HfO2: polar orthorhombic HfO2 with 3 O removed, in charge state +2, structure e2a57e
functional: DFT (r2SCAN)
energy relative to the initial configuration: 0.12 eV

Si: silicon with 1 B and 3 N added, and 3 Si removed, structure 51a879
functional: PBEsol
energy relative to the initial configuration: 0.97 eV